Formula; Symmetry; System; Theory; Remark; γ_surf [J m-2]
SrYSe2F; P4/nmm; (100) facet, film thickness 6.1 Å; DFT (PBEsol); -; 0.84
Nb4B2SnGe; P-6m2; (11-20) facet, film thickness 8.2 Å; DFT (PBEsol); -; 2.65
D022 NbAl3; I4/mmm; (100) facet, film thickness 9.6 Å; r2SCAN meta-GGA; -; 2.18
MgBeSe2; P3m1; (11-20) facet, film thickness 5.8 Å; DFT (PBEsol); -; 0.39
Au4Sn2Bi3; C2/m; (001) facet, film thickness 8.1 Å; MS-B86bl; doubtful: it includes the strain energy of another functional's geometry; 0.26
WSi2C3; Imm2; (010) facet, film thickness 4.8 Å; BLYP; doubtful: it includes the strain energy of another functional's geometry; 1.46
Sc3ZnAl2; P4/mmm; (110) surface, 7.0 Å film; DFT (PBEsol); doubtful: the cells may differ in a second way, such as a distortion that only some of them made, so their differences needn't come from the stated change; 1.50
Sc5RhPd4; P4/mmm; (101) facet, film thickness 12.8 Å; r2SCAN meta-GGA; -; 1.74
ThAu2Si2; I4/mmm; (100) surface, 6.5 Å film; PET-OMat-S (machine-learned potential); -; 1.10
TiTa2C2; C2/c; (110) surface, 13.3 Å film; HSE06 hybrid DFT; doubtful: it includes the strain energy of another functional's geometry; 3.57
TiPt2Zn2; C2/m; (100) surface, 9.2 Å film; vdW-DF-C09; doubtful: it includes the strain energy of another functional's geometry; 2.41
Pt4In; Imma; (001) surface, 6.9 Å film; HISS; doubtful: it includes the strain energy of another functional's geometry; 1.65
L21 HfNi2Sn; -; (110) facet, film thickness 11.0 Å; SevenNet-0 (machine-learned potential); -; 0.91
Co2Fe; I4/mcm; (101) facet, film thickness 5.1 Å; DFT (PBEsol); -; 2.37
Pd4Ag5; I4/mmm; (001) facet, film thickness 7.9 Å; PET-OMAD-S (machine-learned potential); -; 1.41
SrRuIrSi2; I-4m2; (100) facet, film thickness 6.2 Å; HSEsol; doubtful: it includes the strain energy of another functional's geometry; 2.07
Ni2AlP; P2_1/c; (001) facet, film thickness 7.8 Å; r2SCAN+rVV10; -; 2.29
Ag5Cu3; I4mm; (100) facet, film thickness 9.9 Å; DFT (PBEsol); -; 1.25
Pb3SnSSe3; Cm; (010) facet, film thickness 10.6 Å; r2SCAN+rVV10+SOC; doubtful: it includes the strain energy of another functional's geometry; 0.47
monoclinic Ba2BiSbO6; -; (010) facet, film thickness 12.0 Å; DFT-LDA; doubtful: it includes the strain energy of another functional's geometry; 1.14
CaLaAsSe; R3m; (11-20) facet, film thickness 8.6 Å; optB88-vdW; doubtful: it includes the strain energy of another functional's geometry; 1.10
YAlN2; Pna2_1; (010) facet, film thickness 10.5 Å; PET-OMat-S (machine-learned potential); -; 1.37
IrCo; Pnma; (100) facet, film thickness 9.1 Å; DFT (PBEsol); -; 2.86
Li2MnTeO6; C2; (100) facet, film thickness 9.5 Å; r2SCAN meta-GGA; -; 1.31